Simulation summary

β-Si3N4, S substitutional on N (S(N)), site: N, Wyckoff 2c (3-fold axis), charge state: -1 by DFT (r2SCAN) -> on-site force constant of S (softest direction) 8.4 eV/Å², on-site force constant of S (intermediate direction) 22.6 eV/Å², on-site force constant of S (stiffest direction) 28.8 eV/Å²